[LAK] LaPt2B2C in I4/mmm, r2SCAN structure: a-axis ρ₀λ figure of merit in the constant-mean-free-path approximation = 14.1 ×10⁻¹⁶ Ω m², c-axis ρ₀λ figure of merit in the constant-mean-free-path approximation = 11.2 ×10⁻¹⁶ Ω m², product of bulk resistivity and electron mean free path ρ0λ (constant λ, conductivity averaged over directions) = 13.0 ×10⁻¹⁶ Ω m²